Computed values

Si(110)–LaCu2 interface by r2SCAN => interface energy -0.35 J m-2
ZrNi2Si2 on 6H-SiC(0001) by r²SCAN with HSE06 band edges (remark: this method failed its lab check) => ΦBn 1.69 eV, ΦBp 1.21 eV
P63/mmc NiAs(10-10) on Pca21 HfO2(110) by r²SCAN+rVV10 => smallest cross-interface atomic separation 1.91 Å, interfacial dipole shift 1.94 eV
Fm-3m NaCl(100) on Pm-3m PbTiO3(100) by r²SCAN+rVV10 with HSE06 band edges => valence-band offset (NaCl minus PbTiO3) -0.90 eV, conduction-band offset (NaCl minus PbTiO3) 3.08 eV
La0.7B0.3O1.09N0.27/4H-SiC gate stack by r²SCAN with hybrid band edges (remark: a learned potential made the glass; this method failed a lab check: barrier for electrons) => conduction-band offset ΔEc (La0.7B0.3O1.09N0.27 relative to 4H-SiC) 0.29 eV
tetragonal PdS(001) on top of cubic Ge(100) by r²SCAN+rVV10 => work of separation 1.59 J m-2, smallest cross-interface atomic separation 2.31 Å, interfacial dipole shift 0.82 eV
Mo2N(001)–Ni(001) interface by r²SCAN+rVV10 (remark: this method failed its lab check) => work of separation 3.93 J m-2, work of adhesion (lesser of the work of separation and twice the metal surface energy) 3.93 J m-2, contact angle θ 70 °
Ti2N(101)–CuZn(110) interface by r²SCAN+rVV10 => work of separation 2.77 J m-2, work of adhesion (lesser of the work of separation and twice the metal surface energy) 2.77 J m-2, contact angle θ 44 °, interface distance d_int 1.88 Å
hexagonal BN(0001) on top of cubic TiC(100) by r²SCAN+rVV10 (remark: an idealized interface; this method failed its lab check) => clamped-ion inverse interface capacitance 4.2 m²/F, extra SiO₂-equivalent thickness with electronic screening only 1.4 Å
Sb3Al on amorphous HfO2 by r2SCAN (remark: a learned potential made the glass; this method failed a lab check: effective work function on HfO₂) => effective work function (EWF) 3.754 eV
I4/mmm In(101) on Pnma GeSe(100) by r²SCAN+rVV10 with HSE06 band edges (remark: this method failed a lab check: a barrier's change between two metals on one substrate) => ΦBn 0.55 eV, ΦBp 0.78 eV
C2/m AlNbO4(001) on Pnma CuSbS2(001) by r²SCAN+rVV10 => work of separation 0.38 J m-2, smallest cross-interface atomic separation 2.81 Å, interfacial dipole shift -0.21 eV
junction between KTaxNb1−xO3 (x = 0.5) and KTaO3 on a (001) KTaO3 substrate by a dielectric-dependent hybrid + spin-orbit coupling => valence-band offset (KTa0.5Nb0.5O3 minus KTaO3) 0.106 eV, calculated band gap of KTa0.5Nb0.5O3 3.299 eV, calculated band gap of KTaO3 3.775 eV
tetragonal ZrO2(100) on top of trigonal Nd2O2S(0001) by r²SCAN+rVV10 => work of separation 1.91 J m-2, smallest cross-interface atomic separation 2.15 Å, interfacial dipole shift 0.09 eV
cubic Cu3Au(111) on top of trigonal PtS2(0001) by r²SCAN+rVV10 (remark: this method failed a lab check: work of separation) => work of separation 1.15 J m-2
I-42d CuInSe2(110) on I-42d ZnSnP2(110) by r²SCAN+rVV10 => work of separation 1.53 J m-2, min. cross-interface atomic distance 2.21 Å, potential step due to the interface dipole -0.01 eV
Al-terminated Ta2AlC(0001)–Tl(0001) interface by r²SCAN+rVV10 => work of separation 1.50 J m-2, work of adhesion (lesser of the work of separation and twice the metal surface energy) 0.94 J m-2, contact angle θ 0 °, interface distance d_int 2.57 Å
junction between AlxGa1−xAs (x = 0.875) and GaAs on a (001) GaAs substrate by HSE06 + spin-orbit coupling => conduction-band offset (GaAs minus Al0.875Ga0.125As) -0.152 eV, valence-band offset (Al0.875Ga0.125As minus GaAs) -0.509 eV, calculated band gap of Al0.875Ga0.125As 1.965 eV, calculated band gap of GaAs 1.304 eV
2D heterostructure PtTeS/GaSe by r²SCAN+rVV10 with HSE06 band edges => conduction-band offset (PtTeS minus GaSe) -1.769 eV
orthorhombic RuAs2(010) on top of perovskite YCrO3(110) by r²SCAN+rVV10 => work of separation 1.57 J m-2, smallest cross-interface atomic separation 1.82 Å, interfacial dipole shift 0.63 eV
B substituting for Si at the TiSi(111)/Si(001) interface, 1.12×10¹⁴ per cm² by r2SCAN (remark: an idealized interface; this method failed its lab check) => E(Si site, bulk TiSi) − E(main interface site) 0.63 eV
monolayer BiOI on Ru(10-10) by r²SCAN+rVV10 with HSE06 band edges (remark: this method failed a lab check: a barrier's change between two contacts, against spectra) => ΦBp 2.483 eV
I4/mmm Mn3Ga(001) on R-3 MnTiO3(01-12) by r²SCAN+rVV10 (remark: this method failed a lab check: work of separation) => work of separation 1.61 J m-2
AlGaN2(0001)–VSb2 interface by r2SCAN => interface energy 1.54 J m-2